Calculated properties

- Pd5Ge3 (C2/c): r2SCAN meta-GGA G-modulus 35 GPa, Young's modulus of elasticity 97 GPa
- K4IrO5 (I4): r2SCAN meta-GGA net magnetization 0.0 μ_B/atom
- KTaMoO6 (Cc): HSE06 hybrid DFT calculated minimum direct band gap 3.71 eV, calculated energy gap including spin-orbit interaction 3.61 eV, calculated density 4.79 g cm⁻³, energy relative to competing phases 13 meV per atom
- Rh15IrAs8 (P-42m), (112) slab, slab: large: the study of adsorption in BEEF-vdW (on RPBE's structures) BEEF-vdW ensemble uncertainty in the H adsorption energy 0.12 eV, BEEF-vdW ensemble uncertainty in the S adsorption energy 0.16 eV, Bayesian error estimate (BEEF-vdW) for the difference in hydrogen and sulfur adsorption energies 0.11 eV
- Cs2K2Ba5O7 (P-3m1): HSE06 hybrid DFT calculated minimum direct band gap 2.79 eV, calculated energy gap including spin-orbit interaction 2.42 eV
- SrSc5As5S (P4/mmm): r2SCAN meta-GGA calculated bandgap energy 0.0 eV
- LiBaMgSiN3 (C2/m): r2SCAN meta-GGA clamped-ion permittivity ε∞ computed with the r2SCAN functional 4.93
- LuCu2O4 (I41/a), (211) surface: r²SCAN+U+rVV10 E_vac − E_VBM 5.4 eV